According to DFT (PBE), MnRb<sub>2</sub>Se<sub>2</sub> (space group Ibam) has a longest distance from Mn to its first shell of neighbours of 2.576 Å. According to DFT (PBEsol), Hf<sub>2</sub>NbO<sub>8</sub>V (space group Cmm2) (-1% strain applied along the [100] axis) has a longest distance from O to its first shell of neighbours of 2.115 Å and a mean transverse strain of 0.155 %. According to DFT (PBEsol), CoFe<sub>3</sub>NiPt (space group P4mm) (+0.5% isotropic strain within the (001) plane) has a density of states within about 0.2 eV of the Fermi level of 0.966 states/eV per atom, a spin polarisation near the Fermi level of -64.14 %, a largest spin moment on one atom of 2.771 μB, an energy relative to the unstrained cell of 0.251 meV/atom and a mean in-plane stress, positive in tension of 0.798 GPa. According to r2SCAN meta-GGA, PdTi (space group R-3m) (remark: doubtful) has a density of states within about 0.2 eV of the Fermi level of 1.183 states/eV per atom. According to DFT (PBEsol), Ge<sub>3</sub>La<sub>2</sub>Ni<sub>4</sub>Zn<sub>3</sub> (space group P6/mmm) (-1.2% isotropic strain within the (0001) plane) has a volume of 15.8 Å³ per atom. According to r2SCAN meta-GGA, Cs<sub>2</sub>I<sub>6</sub>InLi (space group P4/mmm) (remark: doubtful: it includes the strain energy of another functional's geometry) has a formation energy of -1.35 eV per atom. According to DFT (PBE), NbO<sub>2</sub>SeSr (space group P4/mmm) (remark: doubtful: it includes the strain energy of another functional's geometry) has a formation energy of -2.04 eV per atom. At the DFT (PBEsol) level, rock-salt AsY (space group Fm-3m) (-2.25% [001] uniaxial strain, lateral dimensions fixed) shows a mean distance to the nearest neighbour of 2.808 Å, a shortest distance from As to its first shell of neighbours of 2.808 Å and a longest distance from As to its first shell of neighbours of 2.873 Å. At the SevenNet-0 (machine-learned potential) level, In<sub>2</sub>N<sub>5</sub>Sc<sub>3</sub> (space group I4/mmm) shows a shear modulus (Hill average) of 100.5 GPa, a Young's modulus (Hill average) of 256.7 GPa, an elastic constant C11 of 333.4 GPa, an elastic constant C12 of 99.94 GPa, an elastic constant C13 of 133.7 GPa and an elastic constant C33 of 323.0 GPa. At the r2SCAN meta-GGA level, AlB<sub>3</sub>N<sub>2</sub>Sb<sub>2</sub> (space group P3m1) shows a formation energy of 0.29 eV per atom. At the MACE-MPA-0 (machine-learned potential) level, Bi2RuFeO6 (space group R3) (remark: not the ground state; without LO-TO splitting) shows a highest zone-center phonon frequency of 394 cm⁻¹. At the HSE06 hybrid DFT level, a free-standing 2D crystal of HfSe<sub>2</sub>Te<sub>2</sub>Zr (both in-plane lattice constants changed by -0.8%) (remark: doubtful: the step to a band edge, which was taken from another method's bands, may not hold here) shows a work function of 4.95 eV. According to r2SCAN meta-GGA, HfO<sub>4</sub>Si (space group P2) (remark: doubtful: it includes the strain energy of another functional's geometry) has a formation energy of -3.30 eV per atom. When HfO4Si (hafnon (zircon structure), I41/amd) is measured, the formation enthalpy is -2050.6 kJ/mol, or -3.5422 eV/atom (298 K, drop solution calorimetry). At the WC level, TlSe-type KInS2 (space group I4/mcm) shows a mean electron effective mass of 0.29 electron masses. At the MACE-MPA-0 (machine-learned potential) level, a sheet of GeSe (remark: doubtful: it relaxed to a cell whose proportions differ from the given one's by over 8%) shows a lowest optical phonon at the zone centre (negative if imaginary) of 68.30 cm⁻¹. At the PBE+U level, Ba4La2Ni6O13 (space group Fmmm) shows a formation energy of -2.23 eV per atom.